Simulation summary

In-Ga-Zn oxide (amorphous, 1:1:4 metal atomic ratio), O atom (bonded to 4 Zn; 3.18 Å from the defect) at an O vacancy holding one H (charge +1; as H on metal; the missing O was bonded to 4 Zn; nearest metals Zn at 2.0 Å, Zn at 2.0 Å, Zn at 2.0 Å, Zn at 3.0 Å and Zn at 3.4 Å); HSE06 on r2SCAN geometries (remark: such values missed their lab check; a learned potential made the glass); nuclear quadrupole coupling constant C_Q of ¹⁷O -1.87 MHz
In-Ga-Zn oxide (amorphous, 4:2:3 metal atomic ratio), O atom (bonded to 2 In and 1 Ga; 3.24 Å from the defect) at interstitial H (charge -1; as a hydroxyl; nearest metals Zn at 2.3 Å, Zn at 2.3 Å, Zn at 2.5 Å, In at 2.7 Å and In at 3.1 Å); LAK on r2SCAN geometries (remark: such values missed their lab check; a learned potential made the glass; it may ionize in a larger cell; metals trap two of the electrons, and in HSE06 such forms are almost never as stable as charge +1); nuclear quadrupole coupling constant C_Q of ¹⁷O 5.12 MHz
In-Ga-Zn oxide (amorphous, 10:1:1 metal atomic ratio), O atom (of a hydroxyl; neighbours In at 2.24 Å (which has 6 O), In at 2.40 Å (6 O), In at 2.44 Å (6 O); H at 0.967 Å; 0.97 Å from the defect) at an O vacancy holding two H (charge +2; as one H on metal and a hydroxyl; the missing O was bonded to 4 In; nearest metals In at 2.1 Å, In at 2.2 Å, In at 2.3 Å, In at 2.3 Å and In at 3.4 Å); HSE06 on r2SCAN geometries (remark: such values missed their lab check; a learned potential made the glass); nuclear quadrupole coupling constant C_Q of ¹⁷O -6.40 MHz; EFG tensor asymmetry 0.83
amorphous InGaZnO4 cooled from the melt at 270 K/ps, O atom (bonded to 1 In and 3 Zn; 2.57 Å from the defect) at an O vacancy (charge 0; the missing O was bonded to 2 In and 1 Zn; nearest metals Zn at 1.7 Å, In at 1.9 Å, In at 2.4 Å, Zn at 2.9 Å and Zn at 3.1 Å); LAK on r2SCAN geometries (remark: such values missed their lab check; a learned potential made the glass); nuclear quadrupole coupling constant C_Q of ¹⁷O -2.42 MHz
amorphous In-Zn oxide (In:Zn = 1:3), O atom (bonded to 1 In and 3 Zn; 2.84 Å from the defect) at an O vacancy holding two H (charge 0; as two H on metals; the missing O was bonded to 1 In and 3 Zn; nearest metals Zn at 1.9 Å, Zn at 2.1 Å, Zn at 2.2 Å, In at 2.3 Å and Zn at 3.0 Å); LAK on r2SCAN geometries (remark: such values missed their lab check; a learned potential made the glass); nuclear quadrupole coupling constant C_Q of ¹⁷O -2.19 MHz
In-Ga-Zn oxide (amorphous, 5:1:3 metal atomic ratio), O atom (bonded to 3 In; 1.91 Å from the defect) at interstitial H (charge +1; as a hydroxyl; nearest metals In at 2.3 Å, In at 2.5 Å, In at 2.6 Å, Ga at 2.6 Å and In at 3.2 Å); HSE06 on r2SCAN geometries (remark: such values missed their lab check; a learned potential made the glass); nuclear quadrupole coupling constant C_Q of ¹⁷O 4.99 MHz
amorphous In2O3, O atom (bonded to 4 In; to 3 In without the defect; 3.24 Å from the defect) at interstitial H (charge -1; as H on metal; nearest metals In at 1.9 Å, In at 1.9 Å, In at 2.7 Å, In at 2.7 Å and In at 3.4 Å); r2SCAN meta-GGA (remark: such values missed their lab check; a learned potential made the glass; usually not the lowest form at this charge; includes a lasting rearrangement of the glass); nuclear quadrupole coupling constant C_Q of ¹⁷O -2.19 MHz; EFG tensor asymmetry 0.83
In-Ga-Zn oxide (amorphous, 5:1:6 metal atomic ratio), O atom (bonded to 3 In and 1 Zn; 2.65 Å from the defect) at an O vacancy (charge 0; the missing O was bonded to 1 In and 3 Zn; nearest metals In at 1.5 Å, Zn at 1.5 Å, Zn at 2.4 Å, Zn at 2.9 Å and In at 3.5 Å); r2SCAN meta-GGA (remark: such values missed their lab check; a learned potential made the glass; it may ionize in a larger cell; the sign means little, as η is near 1); nuclear quadrupole coupling constant C_Q of ¹⁷O 1.61 MHz; EFG tensor asymmetry 0.93